DFT results

Ni$_2$GeSi in Pmc2$_1$, [100] axis strained uniaxially by -2.4% by r²SCAN (remark: doubtful: it includes the strain energy of another functional's geometry) -> energy relative to the unstrained structure 1.529 meV/atom
Fe$_2$CoNi in P4/mmm, -0.5% equibiaxial strain in (001) by MEAM (force field) -> energy relative to the unstrained structure 0.431 meV/atom, ⟨σ$_∥$⟩ (tension positive) -1.221 GPa
Pb2O3 in P21/c, +3.6% uniaxial strain along [100], other dimensions held by PET-MAD-S 1.6 (machine-learned potential) -> energy relative to the unstrained structure 8.316 meV/atom, uniaxial stress (+ tensile, − compressive) 4.543 GPa
Cu$_2$InAlSe$_4$ in I$\bar{4}$, [100] axis strained uniaxially by +3% by r²SCANh (remark: doubtful: it includes the strain energy of another functional's geometry) -> energy relative to the unstrained structure 1.976 meV/atom
Si3Sn in P-4m2, +0.8% biaxial strain in the (001) plane by GFN1-xTB (tight binding) -> energy relative to the unstrained structure 0.933 meV/atom, ⟨σ$_∥$⟩ (tension positive) 0.739 GPa
WMoN2 in P3m1, -0.75% biaxial strain in the (0001) plane by LDA (remark: doubtful) -> energy relative to the unstrained structure 2.317 meV/atom
CoNi$_2$Si$_6$ in Immm, [100] axis strained uniaxially by +3% by GFN1-xTB (tight binding) -> energy relative to the unstrained structure 3.008 meV/atom, uniaxial stress (+ tensile, − compressive) 2.311 GPa
NiAs-type molybdenum mononitride in P6$_3$/mmc, +1.6% equibiaxial strain in (11$\bar{2}$0) by SevenNet-l3i5 (machine-learned potential) -> energy relative to the unstrained structure 9.599 meV/atom, ⟨σ$_∥$⟩ (tension positive) 9.433 GPa
Mg2Cd3Zn3O8 in P3m1, +2.4% uniaxial strain along [0001] by MACE-MPA-0 (machine-learned potential) -> energy relative to the unstrained structure 2.895 meV/atom, uniaxial stress (+ tensile, − compressive) 2.874 GPa
HfZr$_3$O$_8$ in Pmm2, +1% equibiaxial strain in (010) by PET-OMat-S (machine-learned potential) -> energy relative to the unstrained structure 1.855 meV/atom, ⟨σ$_∥$⟩ (tension positive) 2.476 GPa
IrPdSi$_2$ in Pmn2$_1$, +1.5% equibiaxial strain in (001) by PET-MAD-S 1.6 (machine-learned potential) -> energy relative to the unstrained structure 5.960 meV/atom, ⟨σ$_∥$⟩ (tension positive) 4.319 GPa
PtPdNi$_2$Ge$_4$ in Pm, uniaxial ε_[010] = -2.25%, ε$_⊥$ = 0 by PET-OMat-S (machine-learned potential) -> energy relative to the unstrained structure 4.074 meV/atom, uniaxial stress (+ tensile, − compressive) -3.832 GPa
MgZnO$_2$ in Cm, +1.5% equibiaxial strain in (001) by rigid-ion Morse (force field) -> energy relative to the unstrained structure 2.470 meV/atom, ⟨σ$_∥$⟩ (tension positive) 2.200 GPa
h-tungsten trioxide in P6/mmm, strained +1.5% in shear between [11$\bar{2}$0] and [1$\bar{1}$00] by PET-OMat-S (machine-learned potential) -> energy relative to the unstrained structure 1.532 meV/atom, τ 2.083 GPa
Co2PtCu4 in R3m, -2.4% biaxial strain in the (0001) plane by MACE-MPA-0 (machine-learned potential) -> energy relative to the unstrained structure 16.90 meV/atom, ⟨σ$_∥$⟩ (tension positive) -9.595 GPa
Ga2SbAs in P-4m2, +3.38% shear strain between [100] and [001] by LDA -> energy relative to the unstrained structure 4.092 meV/atom, τ 1.562 GPa
NaLaScNbO6 in C2/m, +1% uniaxial strain along [100] by r²SCAN -> energy relative to the unstrained structure 0.875 meV/atom, uniaxial stress (+ tensile, − compressive) 2.376 GPa
CuInW$_2$O$_8$ in C2/c, strained +4.5% in shear between [001] and [010] by PET-OMat-S (machine-learned potential) -> energy relative to the unstrained structure 4.984 meV/atom, τ 2.884 GPa
CdZn3S2Se2 in P3m1, -3.6% biaxial strain in the (0001) plane by Stillinger-Weber (force field) -> energy relative to the unstrained structure 25.20 meV/atom, ⟨σ$_∥$⟩ (tension positive) -5.321 GPa
In2Ga4P5As in Cm, -3.6% uniaxial strain along [100], other dimensions held by PET-OMAD-S+D3(BJ) (machine-learned potential) -> energy relative to the unstrained structure 11.73 meV/atom, uniaxial stress (+ tensile, − compressive) -4.895 GPa
Sn$_3$Ge$_4$Si$_3$ in Cm, -0.8% equibiaxial strain in (100) by GGA-PBE -> energy relative to the unstrained structure 1.455 meV/atom, ⟨σ$_∥$⟩ (tension positive) -1.030 GPa
Ge7Si in C2/m, +1% biaxial strain in the (001) plane by GGA-PBEsol -> energy relative to the unstrained structure 2.224 meV/atom, ⟨σ$_∥$⟩ (tension positive) 1.598 GPa
W$_3$O$_8$ in Cmmm, (001) biaxial strain, ε$_∥$ = +1.5%, ε$_⊥$ = 0 by CHGNet 0.3.0 (machine-learned potential) -> energy relative to the unstrained structure 9.546 meV/atom, ⟨σ$_∥$⟩ (tension positive) 8.196 GPa
Ba2ZrTiO6 in P4/mmm, +1.5% shear strain between [001] and [100] by MACE-MPA-0 (machine-learned potential) -> energy relative to the unstrained structure 0.906 meV/atom, τ 1.361 GPa
Ir2Pd in I4/mmm, -4.5% uniaxial strain along [001], other dimensions held by PET-MAD-S 1.6 (machine-learned potential) -> energy relative to the unstrained structure 37.95 meV/atom, uniaxial stress (+ tensile, − compressive) -19.70 GPa
Ag$_6$SnSb in Pmm2, +3% equibiaxial strain in (001) by SevenNet-l3i5 (machine-learned potential) -> energy relative to the unstrained structure 4.677 meV/atom, ⟨σ$_∥$⟩ (tension positive) 1.263 GPa
MoRu4 in P-6m2, -1% biaxial strain in the (0001) plane by PET-OMat-S (machine-learned potential) -> energy relative to the unstrained structure 4.825 meV/atom, ⟨σ$_∥$⟩ (tension positive) -5.719 GPa
B20 cobalt monosilicide, [001] axis strained uniaxially by +1% by MACE-MPA-0 (machine-learned potential) -> energy relative to the unstrained structure 1.048 meV/atom, uniaxial stress (+ tensile, − compressive) 3.083 GPa
MgGd2Ge2 in P4/mbm, +1% biaxial strain in the (100) plane, other dimensions held by SevenNet-0 (machine-learned potential) -> energy relative to the unstrained structure 2.053 meV/atom, ⟨σ$_∥$⟩ (tension positive) 1.388 GPa
tin monoxide, freestanding sheet, uniaxial strain ε$_{yy}$ = +2.4%, y in-plane and ⊥ shortest lattice vector by RPBE -> energy relative to the unstrained structure -0.066 meV/atom, uniaxial membrane stress (negative in compression) -0.020 N/m
Ge3Si3N8 in Pm, +1.6% biaxial strain in the (010) plane by PET-MAD-S 1.6 (machine-learned potential) -> energy relative to the unstrained structure 8.582 meV/atom, ⟨σ$_∥$⟩ (tension positive) 7.455 GPa
InGa$_3$O$_6$ in R3, -1.6% equibiaxial strain in (0001) by GGA-PBEsol -> energy relative to the unstrained structure 7.580 meV/atom, ⟨σ$_∥$⟩ (tension positive) -7.007 GPa